r²SCAN+rVV10 predicts that TbHoCl6 (C2) has a mdh* of 2.8 m0, an effective density of states for holes at room temperature of 1.2e+20 per cm³ and an energy separation between the two highest valence bands of 0.20 eV.

r²SCAN+rVV10 gives Ti2PS10 (P21212) a mdh* of 6.5 m0, an effective density of states for holes at room temperature of 4.2e+20 per cm³ and an energy separation between the two highest valence bands of 0.00 eV.

r²SCAN+rVV10 predicts that TeSe2 (P1) has a mdh* of 1.9 m0, an effective density of states for holes at room temperature of 6.8e+19 per cm³ and an energy separation between the two highest valence bands of 0.17 eV.

r²SCAN+rVV10 predicts that Sr2Sn(Se4)(OH)6·6H2O (P-1) has a mdh* of 3.7 m0, an effective density of states for holes at room temperature of 1.8e+20 per cm³ and an energy separation between the two highest valence bands of 0.72 eV.

r²SCAN+rVV10 predicts that SrSbS2F (P-1) has a mdh* of 5.4 m0, an effective density of states for holes at room temperature of 3.1e+20 per cm³ and an energy separation between the two highest valence bands of 0.01 eV.

r²SCAN+rVV10 predicts that Co(SCN)2 (C2/m) has a mdh* of 3.8 m0, an effective density of states for holes at room temperature of 1.8e+20 per cm³ and a splitting between the top valence band and the next same-spin band of 0.10 eV.

r²SCAN+rVV10 predicts that SiSe (Cmc2_1) has a mdh* of 1.8 m0, an effective density of states for holes at room temperature of 6.2e+19 per cm³ and an energy separation between the two highest valence bands of 1.42 eV.

r2SCAN meta-GGA predicts that SnTaNbO6 (Cm) has a mdh* of 5.1 m0, an effective density of states for holes at room temperature of 2.9e+20 per cm³ and an energy separation between the two highest valence bands of 1.94 eV.

r²SCAN+rVV10 predicts that IrSeI (C2/m) has a mdh* of 2.1 m0, an effective density of states for holes at room temperature of 7.6e+19 per cm³ and an energy separation between the two highest valence bands of 0.04 eV.

r²SCAN+U+rVV10 predicts that AuTiF6 (P-1) has a mdh* of 19 m0, an effective density of states for holes at room temperature of 2e+21 per cm³ and a splitting between the top valence band and the next same-spin band of 0.23 eV.

r²SCAN+U+rVV10 predicts that TiCl3 (C2/c) has a mdh* of 8.6 m0, an effective density of states for holes at room temperature of 6.3e+20 per cm³ and a splitting between the top valence band and the next same-spin band of 0.00 eV.

r²SCAN+rVV10 gives La2NI3 (C2/m) a mdh* of 8.1 m0, an effective density of states for holes at room temperature of 5.8e+20 per cm³ and an energy separation between the two highest valence bands of 0.02 eV.

r²SCAN+U+rVV10 gives TlAg2MoBr8 (P-1) a mdh* of 3.4 m0, an effective density of states for holes at room temperature of 1.6e+20 per cm³ and a splitting between the top valence band and the next same-spin band of 0.03 eV.

r²SCAN+rVV10 gives TlH2I (Pmmn) a mdh* of 3.0 m0, an effective density of states for holes at room temperature of 1.3e+20 per cm³ and an energy separation between the two highest valence bands of 0.00 eV.

r²SCAN+rVV10 gives LiScBr4 (P2/m) a mdh* of 2.9 m0, an effective density of states for holes at room temperature of 1.2e+20 per cm³ and an energy separation between the two highest valence bands of 0.00 eV.

r²SCAN+U+rVV10 predicts that ScVO2Cl2 (Pmm2) has a mdh* of 6.2 m0, an effective density of states for holes at room temperature of 3.9e+20 per cm³ and a splitting between the top valence band and the next same-spin band of 0.37 eV.

r²SCAN+rVV10 predicts that NH4SmHP3O10 (P-1) has a mdh* of 5.6 m0, an effective density of states for holes at room temperature of 3.3e+20 per cm³ and an energy separation between the two highest valence bands of 0.05 eV.

r²SCAN+rVV10 predicts that AlSBr (Pca2_1) has a mdh* of 5.8 m0, an effective density of states for holes at room temperature of 3.5e+20 per cm³ and an energy separation between the two highest valence bands of 0.00 eV.

r²SCAN+rVV10 gives InSnS2Br (P2_1/m) a mdh* of 3.6 m0, an effective density of states for holes at room temperature of 1.7e+20 per cm³ and an energy separation between the two highest valence bands of 0.00 eV.

r²SCAN+rVV10 predicts that AsS2 (C2) has a mdh* of 1.5 m0, an effective density of states for holes at room temperature of 4.7e+19 per cm³ and an energy separation between the two highest valence bands of 0.02 eV.

r²SCAN+rVV10 gives KH2SeI (Pmma) a mdh* of 2.6 m0, an effective density of states for holes at room temperature of 1e+20 per cm³ and an energy separation between the two highest valence bands of 0.00 eV.

r²SCAN+rVV10 predicts that AgBi2F12 (P-1) has a mdh* of 11 m0, an effective density of states for holes at room temperature of 8.7e+20 per cm³ and a splitting between the top valence band and the next same-spin band of 0.19 eV.

r²SCAN+rVV10 gives C7H6AgN5 (P2_1/c) a mdh* of 15 m0, an effective density of states for holes at room temperature of 1.4e+21 per cm³ and an energy separation between the two highest valence bands of 0.00 eV.

r²SCAN+rVV10 predicts that MgGeS3 (C2/m) has a mdh* of 2.5 m0, an effective density of states for holes at room temperature of 1e+20 per cm³ and an energy separation between the two highest valence bands of 0.02 eV.

r²SCAN+rVV10 predicts that LiBeBr3 (P2_1/m) has a mdh* of 4.6 m0, an effective density of states for holes at room temperature of 2.5e+20 per cm³ and an energy separation between the two highest valence bands of 0.03 eV.

r²SCAN+rVV10 predicts that C10H8CdCl2N2 (Pban) has a mdh* of 7.4 m0, an effective density of states for holes at room temperature of 5.1e+20 per cm³ and an energy separation between the two highest valence bands of 0.00 eV.

r²SCAN+rVV10 predicts that ordered SnTe0.25Se0.75 (Pm) has a mdh* of 1.1 m0, an effective density of states for holes at room temperature of 3e+19 per cm³ and an energy separation between the two highest valence bands of 0.37 eV.

r²SCAN+rVV10 gives C3H5AgOS2 (P2_1/c) a mdh* of 9.1 m0, an effective density of states for holes at room temperature of 6.8e+20 per cm³ and an energy separation between the two highest valence bands of 0.00 eV.

r²SCAN+rVV10 predicts that PdSnS4 (P2/m) has a mdh* of 4.6 m0, an effective density of states for holes at room temperature of 2.4e+20 per cm³ and an energy separation between the two highest valence bands of 0.04 eV.

r2SCAN meta-GGA predicts that TlCrS2 (P2_1/m) has a mdh* of 2.2 m0, an effective density of states for holes at room temperature of 8.3e+19 per cm³ and a splitting between the top valence band and the next same-spin band of 0.19 eV.

r²SCAN+rVV10 predicts that C6H8O4Zn (P-1) has a mdh* of 5.0 m0, an effective density of states for holes at room temperature of 2.8e+20 per cm³ and an energy separation between the two highest valence bands of 0.09 eV.

r²SCAN+rVV10 predicts that DyErCl6 (C2) has a mdh* of 3.0 m0, an effective density of states for holes at room temperature of 1.3e+20 per cm³ and an energy separation between the two highest valence bands of 0.19 eV.